Simulation summary

formula & symmetry & system & method & remark & ⁶⁷Zn Fermi contact parameter a [MHz] & Zn-67 anisotropic HFCC A_dip (A∥ = A_iso + 2A_dip) [MHz] \\
\hline
InGaZnO4 & #10 & point defect Vac_Zn, Ga and Zn ordered in rows, charge +1, spin 1/2, about C1 symmetry, nucleus: Zn with 5 O at 1.95 to 2.21 Å, 2.87 Å from the atom with the most spin & HSE06 & the state is in doubt; the isotropic part lacks core polarization & -0.45 & 1.58 \\
wurtzite ZnO & P63mc & Cu on Zn's site next to a vacancy of Zn, charge -1, spin 1, about Cs symmetry, nucleus: Zn with 4 O at 1.94 to 1.99 Å, 3.21 Å from the atom with the most spin, mean of 2 alike & PBEsol on HSE06 geometries & the isotropic part lacks core polarization & -4.71 & -0.70 \\